DFT results

gaseous Zn(OH)2, name: dihydroxozinc
functional: ωB97X-D3(BJ)
Zn–O interatomic distance (central atom to ligand): 1.769 Å
O-Zn-O bond angle: 175 °